PBEsol+U gives SbCrF6 (#148) a largest on-site spin moment of 2.902 Bohr magnetons.
r2SCAN predicts that PuCl3 (plutonium trichloride) (#176) has a largest on-site spin moment of 4.807 Bohr magnetons.